Simulation summary

Crystal; Symmetry; Case; Functional; Remark; Result; measured
TiO2; P3221; -1.6% uniaxial strain along [1-100]; PBEsol+U; doubtful; directionally averaged hole effective mass (harmonic mean) 1.727 m_0; unstrained TiO2 (anatase, I41/amd): hole mass = 0.8 m_e (298 K)
monoclinic IrPt2NiSi4; No. 6; biaxial ε_∥ = -3%, (001) plane; DFT (PBEsol); -; cell volume per atom 13.5 A^3/atom; -